crystal  case  functional  remark  harmonic wavenumber of the O–H stretching mode [cm^-1]  r(O–H) [Å]  Bader net charge on hydrogen [e]
H at an interstitial site in amorphous In-Ga-Zn oxide (In:Ga:Zn = 2:1:3 at. ratio)  charge -1, as a hydroxyl whose O is bonded to Zn at 1.98 Å, In at 2.17 Å, In at 2.21 Å, with the next O 1.53 Å from H  DFT-r2SCAN  a learned potential made the glass; this method's wavenumbers just missed their lab check  2768  1.012  0.63
H interstitial in amorphous InGaZnO4  charge -1, as a hydroxyl whose O is bonded to Zn at 1.97 Å, Zn at 2.05 Å, with the next O 2.32 Å from H  DFT-r2SCAN  a learned potential made the glass; this method's wavenumbers just missed their lab check  3731  0.965  0.55
interstitial H in amorphous In-Ga-Zn oxide (In:Ga:Zn = 1:4:1)  charge -1, as a hydroxyl whose O is bonded to Ga at 1.86 Å, In at 2.11 Å, with the next O 1.7 Å from H  DFT-r2SCAN  a learned potential made the glass; this method's wavenumbers just missed their lab check  3167  0.994  0.63
H_i in a-Ga-Zn-O (Ga:Zn = 1:2)  charge -1, as a hydroxyl whose O is bonded to Zn at 2.04 Å, Zn at 2.06 Å, Zn at 2.08 Å, with the next O 2.7 Å from H  DFT-r2SCAN  a learned potential made the glass; this method's wavenumbers just missed their lab check  3711  0.968  0.57
interstitial H in amorphous Ga-Zn oxide (Ga:Zn = 5:1)  charge -1, as a hydroxyl whose O is bonded to Zn at 1.95 Å, Ga at 1.96 Å, with the next O 2.3 Å from H  DFT-r2SCAN  a learned potential made the glass; this method's wavenumbers just missed their lab check  3667  0.969  0.58
H at an interstitial site in amorphous In-Ga-Zn oxide (In:Ga:Zn = 1:3:6 at. ratio)  charge +1, as a hydroxyl whose O is bonded to Zn at 1.98 Å, Zn at 2.05 Å, Zn at 2.08 Å, with the next O 1.61 Å from H  DFT-r2SCAN  a learned potential made the glass; this method's wavenumbers just missed their lab check  3042  0.997  0.62
H at an interstitial site in amorphous In-Ga-Zn oxide (In:Ga:Zn = 4:1:1 at. ratio)  charge -1, as a hydroxyl whose O is bonded to In at 2.20 Å, In at 2.32 Å, with the next O 1.81 Å from H  DFT-r2SCAN  a learned potential made the glass; this method's wavenumbers just missed their lab check  3423  0.980  0.58
H_i in a-In-Zn-O (In:Zn = 2:1)  charge +1, as a hydroxyl whose O is bonded to In at 2.13 Å, In at 2.16 Å, with the next O 1.73 Å from H  DFT-r2SCAN  a learned potential made the glass; this method's wavenumbers just missed their lab check  3192  0.992  0.62
interstitial H in amorphous In-Ga-Zn oxide (In:Ga:Zn = 2:1:1)  charge +1, as a hydroxyl whose O is bonded to Ga at 1.87 Å, Ga at 1.94 Å, with the next O 1.58 Å from H  DFT-r2SCAN  a learned potential made the glass; this method's wavenumbers just missed their lab check  2872  1.007  0.63
H at an interstitial site in amorphous In-Ga-Zn oxide (In:Ga:Zn = 5:1:6 at. ratio)  charge -1, as a hydroxyl whose O is bonded to Ga at 1.96 Å, In at 2.18 Å, Zn at 2.33 Å, with the next O 2.0 Å from H  DFT-r2SCAN  a learned potential made the glass; this method's wavenumbers just missed their lab check  3522  0.974  0.59
H_i in a-Ga-Zn-O (Ga:Zn = 1:1)  charge +1, as a hydroxyl whose O is bonded to Ga at 1.88 Å, Zn at 2.12 Å, with the next O 2.42 Å from H  DFT-r2SCAN  a learned potential made the glass; this method's wavenumbers just missed their lab check  3684  0.970  0.61
H_i in a-In-Zn-O (In:Zn = 1:3)  charge +1, as a hydroxyl whose O is bonded to Zn at 1.96 Å, Zn at 2.04 Å, Zn at 2.06 Å, with the next O 1.56 Å from H  DFT-r2SCAN  a learned potential made the glass; this method's wavenumbers just missed their lab check  2691  1.018  0.63
H at an interstitial site in amorphous In-Ga-Zn oxide (In:Ga:Zn = 1:1:4 at. ratio)  charge -1, as a hydroxyl whose O is bonded to Zn at 1.96 Å, Zn at 2.11 Å, Zn at 2.43 Å, with the next O 1.73 Å from H  DFT-r2SCAN  a learned potential made the glass; this method's wavenumbers just missed their lab check  3197  0.991  0.60
interstitial H in amorphous In-Zn oxide (In:Zn = 1:2)  charge +1, as a hydroxyl whose O is bonded to Zn at 2.02 Å, In at 2.15 Å, In at 2.26 Å, with the next O 1.65 Å from H  DFT-r2SCAN  a learned potential made the glass; this method's wavenumbers just missed their lab check  2963  1.003  0.61
interstitial H in amorphous In2O3  charge +1, as a hydroxyl whose O is bonded to In at 2.14 Å, In at 2.27 Å, In at 2.42 Å, with the next O 1.61 Å from H  DFT-r2SCAN  a learned potential made the glass; this method's wavenumbers just missed their lab check  2749  1.015  0.62